DFT results

intermetallic V10Mn(100) surface [C2/m, monoclinic], 20.6 Å thick film / SevenNet-l3i5 (machine-learned potential) / E_surf: 3.04 J/m2
intermetallic Pd8TaIn7 [Fd-3m, cubic], well-separated dopants / SOGGA / density of electronic states g(E) within roughly 0.4 eV on either side of the Fermi level: 0.512 states/eV per atom
Hf4Fe4Ir2Rh2AlIn3 [Fmm2] / rev-vdW-DF2 (remark: doubtful: it includes the strain energy of another functional's geometry) / E_form: -0.52 eV atom⁻¹
Mg2Ni3As (magnesium nickel arsenide) [P6_3/mmc, hexagonal] / HSEsol / density of electronic states g(E) within roughly 0.4 eV on either side of the Fermi level: 0.363 states/eV per atom
KAuTe2 (potassium gold telluride) [P4/mbm, tetragonal] / DFT (PBEsol) / elastic constant C33: 78.14 GPa / elastic constant C44: 7.03 GPa / Hill-averaged Poisson ratio: 0.296 / v_L (polycrystal): 2.258 km s⁻¹ / transverse acoustic velocity v_T in polycrystalline form: 1.214 km s⁻¹ / Debye temperature Θ_D from the average sound velocity: 126.4 K
intermetallic Pt3In(100) surface [I4/mmm, tetragonal], 6.1 Å thick film / r2SCAN meta-GGA / E_surf: 1.56 J/m2
HfPtS4 [P-3m1] / r2SCAN+D3(BJ) / lattice parameter a: 3.576 Å / lattice constant c: 11.10 Å
SrScAs [P4/nmm] / r2SCAN-L / density of electronic states g(E) within roughly 0.2 eV on either side of the Fermi level: 0.821 states/eV per atom
Hf2NbPd15Si3 [Cmmm] / r2SCAN meta-GGA / E_form: -0.72 eV atom⁻¹
intermetallic In5Al [Cmmm, orthorhombic] / DFT (PBEsol) / E_form: 0.07 eV atom⁻¹
In4PAs2Sb [I-4, tetragonal], neutral As_{i}, 32-atom cell, chemical potentials of the pure elements / DFT (PBEsol) (remark: doubtful) / defect formation energy: 2.28 eV
B5PAs3Sb(11-20) surface [R3m, rhombohedral], 5.1 Å thick film / r2SCAN meta-GGA / E_surf: 1.46 J/m2
Y2Cu2GeSn [P3m1, trigonal], neutral V_{Sn}, 24-atom cell, chemical potentials of the pure elements / DFT-LDA (remark: doubtful: it includes the strain energy of another functional's geometry) / defect formation energy: 3.51 eV
MgPd4Zn2Ga [P4/mmm], neutral Ga vacancy, 32-atom cell / WC / density of electronic states g(E) within roughly 0.4 eV on either side of the Fermi level: 0.261 states/eV per atom
intermetallic TiCoCu [P4/nmm, tetragonal], Zn_{Cu}, sublattice concentration 1/8 / DFT (PBEsol) / lattice parameter a: 3.067 Å / lattice constant c: 7.934 Å / average nearest-neighbor distance at the 14-coordinate dopant site: 2.739 Å / relative variation of the volume per atom: 0.610 %
BaPd8P2 (barium palladium phosphide) [C2/m, monoclinic], (001)-oriented surface, 22.5 Å thick film / r2SCAN meta-GGA / E_surf: 1.22 J/m2
CrB-type MnB, Cu_{Mn}, sublattice concentration 1/12 / HSE06 hybrid DFT / density of electronic states g(E) within roughly 0.4 eV on either side of the Fermi level: 0.247 states/eV per atom / spin polarization near the Fermi level: -18.92 % / total spin magnetic moment of the cell: 31.71 μ_B / maximum local spin moment: 3.184 μ_B
intermetallic SrGa6(101) surface [P4/nbm, tetragonal], 9.5 Å thick film / HISS (remark: doubtful: it includes the strain energy of another functional's geometry) / E_surf: 0.93 J/m2
Cr5MnSi2 (chromium manganese silicide) [P-4m2, tetragonal], neutral Si_{Cr} (site 2 of 2), 32-atom cell, chemical potentials of the pure elements / PET-OMat-S (machine-learned potential) / defect formation energy: 0.81 eV
Ta3C2 (tantalum carbide) [R-3c, rhombohedral] / TM (remark: doubtful: it includes the strain energy of another functional's geometry) / E_form: -0.67 eV atom⁻¹
InGeTe3, P substituting for Te in a sheet, 4.17% P / r2SCAN meta-GGA / thickness between the outermost atoms: 3.990 Å / average distance from the dopant site to its nearest neighbor: 2.295 Å / per-atom area change ΔA/A_0: -1.783 %
CsVS2 (cesium vanadium sulfide) [C2/c, monoclinic] / r2SCAN meta-GGA / lattice parameter a: 7.476 Å / cell length b: 12.55 Å / lattice constant c: 5.566 Å / crystallographic density D_x: 3.385 g/cm³ / mean nearest-neighbour (NN) spacing: 2.583 Å / β (conventional cell): 111.3 degrees
RuB (ruthenium boride) [P-6m2, hexagonal], (11-20)-oriented surface, 9.9 Å thick film / r2SCAN+SOC (remark: doubtful: it includes the strain energy of another functional's geometry) / E_surf: 3.14 J/m2
intermetallic ZrAu [P4/nmm, tetragonal] / r2SCAN meta-GGA / E_form: -0.61 eV atom⁻¹
intermetallic Ru4FeGa5(110) surface [P4/mmm, tetragonal], 8.4 Å thick film / DFT (PBEsol) / calculated bandgap energy: 0.00 eV
chalcopyrite CuBSe2, Al_{Cu}, sublattice concentration 1/10 / r2SCAN+D3(BJ) / total spin magnetic moment of the cell: 1.926 μ_B / maximum local spin moment: 0.302 μ_B
TaSn3S8 (tantalum tin sulfide) [P2/m, monoclinic], Cl_{S} (site 1 of 4), sublattice concentration 1/16 / HSE06+D3(BJ) / density of electronic states g(E) within roughly 0.4 eV on either side of the Fermi level: 0.231 states/eV per atom
KAuCdS2 (potassium gold cadmium sulfide) [P2/c, monoclinic] / DFT (PBEsol) / conduction-band effective mass: 0.40 m₀
CsRbPdSe2 (cesium rubidium palladium selenide) [Imm2, orthorhombic] / r2SCAN+SOC / reciprocal of the direction-averaged inverse hole effective mass: 1.283 m₀
InAl3P2SbAs [Cm, monoclinic] / DFT (PBEsol) / empirically predicted hardness H_V: 5.361 GPa / v_L (polycrystal): 5.447 km s⁻¹ / transverse acoustic velocity v_T in polycrystalline form: 3.020 km s⁻¹ / Debye temperature Θ_D from the average sound velocity: 346.1 K
intermetallic Pd2In3 [P-3m1, trigonal], Pb_{In} (6-fold site), sublattice concentration 1/18 / r2SCAN meta-GGA / energy of substitution: 0.91 eV
LaZn3Si (lanthanum zinc silicide) [I4mm, tetragonal], (100)-oriented surface, 4.2 Å thick film / vdW-DF2 / work function Φ: 3.23 eV